Computed values

CuSe (space group F-43m)
functional: PBEsol
C44: 16.17 GPa
Voigt-Reuss-Hill Poisson ratio ν_VRH: 0.440
longitudinal wave velocity of the polycrystalline aggregate: 3.957 km s⁻¹
S-wave velocity of the polycrystalline material: 1.294 km s⁻¹
θ_D from elastic constants: 162.2 K